{"formula": "monoclinic TiSn2S2Se4", "sg": "C2/m", "case": "ultrathin sheet, 2 ML", "xc": "HSE06+D3", "electron affinity [eV]": 5.50}
{"formula": "monoclinic Mo2VSe5Te", "sg": "Cm", "case": "ultrathin sheet, 1L nanosheet", "xc": "HSE12s", "remark": "doubtful: this k-mesh is coarse for a metal", "electron affinity [eV]": 5.38}